Simulation summary

When SiBiSe3 (P-31m) is calculated with HSE06+D3(BJ), the volume is 25.8 A^3/atom.